With DFT (PBEsol), we obtain for WS2 (Pa-3) (at 1 GPa) (remark: doubtful: it includes the strain energy of another functional's geometry) an enthalpy relative to the trigonal prismatic (2H) structure of 668.6 meV/atom. With rVV10, we obtain for niobium(IV) sulfide (NbS₂) (P3̄m1) (at 8 gigapascals) (remark: doubtful: it includes the strain energy of another functional's geometry) an enthalpy relative to the trigonal prismatic (2H) structure of 10.56 meV/atom.